Computed values

hydroxylated wurtzite ZnO(0001), with 5.6 bridging OH per nm², surface Zn atom (bonded to 5 O; 1.1 Å below the adsorbate-free surface's top heavy atom) beside intact adsorbed N2H4, coverage 0.92 per nm² by r2SCAN on r2SCAN+rVV10 geometries (remark: the slab has an unscreened polarization field; a bond of the surface opens) => ground-state QTAIM charge of Zn 1.33 e, Bader charge of Zn with the core hole (hole charge included) 1.91 e
zinc-blende ZnSe (space group F-43m), Cl on Se's site next to N on Se's site, charge 0 by r²SCAN => Bader charge on a single Zn atom at 1.6 Å from the defect centre 0.91 e, avg. Bader charge (2 Zn sites, 2.8 Å from defect center) 0.92 e, avg. Bader charge (2 Zn sites, 3.2 Å from defect center) 0.85 e, Bader charge on a single Zn atom at 3.9 Å from the defect centre 0.91 e, Bader charge on a single Zn atom at 4.4 Å from the defect centre 0.86 e, avg. Bader charge (2 Se sites, 4.4 Å from defect center) -0.82 e